Calculated properties

Calculations on Ge3Y (Cmmm, #65) with r²SCAN yield a compression modulus of 80 GPa.

With r²SCAN, we obtain for Ga2GeO5 (Pnma) a compression modulus of 146 GPa.

With PBEsol, we obtain for GeMgNiZn2 (P4/nmm, #129) a compression modulus of 85 GPa.

With r²SCAN, we obtain for Al4As2LiNi (R-3m, #166) a compression modulus of 63 GPa.

With r²SCAN, we obtain for BCo2Fe (Pnma, #62) a compression modulus of 233 GPa.

Calculations on O7Sn2Ta2 (Fd-3m, #227) with r²SCAN yield a compression modulus of 166 GPa.

Calculations on PbRaSr2Te4 (Cmmm, #65) with r2SCAN+rVV10 yield a compression modulus of 37 GPa.

Calculations on InMoS2 (R-3m, #166) with r2SCAN+rVV10 yield a compression modulus of 51 GPa.

Calculations on LuMnO3 (Pnma, #62) with r2SCAN+U yield a compression modulus of 182 GPa.

With r²SCAN, we obtain for 2H delafossite AgAlO2 a compression modulus of 175 GPa.

With r²SCAN, we obtain for BNV3 (Cmcm, #63) a compression modulus of 286 GPa.

Calculations on In3O6Sb (R-3, #148) with r²SCAN yield a compression modulus of 152 GPa.

Calculations on Al11NO15 (P1, #1) with r2SCAN+rVV10 yield a compression modulus of 223 GPa.

With r2SCAN+rVV10, we obtain for IPbTe4Tl3Zr (P41, #76) a compression modulus of 25 GPa.

Calculations on BeCdCuGaTe4 (I-4, #82) with r2SCAN+rVV10 yield a compression modulus of 54 GPa.

Calculations on LuSc3Se4 (Pm-3m, #221) with r²SCAN yield a compression modulus of 89 GPa.